Formula; Case; Method; Remark; Nuclear quadrupole coupling constant C_Q of ¹⁷O [MHz]; Electric field gradient asymmetry parameter
amorphous phase of InGaZnO₄ (3 K/ps quench); O atom (bonded to 1 In, 1 Ga and 1 Zn at 1.79 to 2.15 Å), defect-free, quenched sample 5; r²SCAN; "such values missed their lab check; a learned potential made the glass"; 5.48; 0.07